Computed values

Within PBEsol ΔSCF on r2SCAN+rVV10 geometries, a surface Ru atom (bonded to 9 Ru, and to 2 C of the adsorbate; level with the adsorbate-free surface's top heavy atom; one of 2 alike) beside intact adsorbed pyridine on bare Ru(0001) (coverage 0.99 per nm²) (remark: its lab check passed, but had no case like this) is found to have a Ru 3d5/2 core-level binding energy (CLBE, Fermi-level reference, aligned to one measured peak) of 279.77 eV and a Ru 3d5/2 CLS relative to the substrate component of -0.23 eV.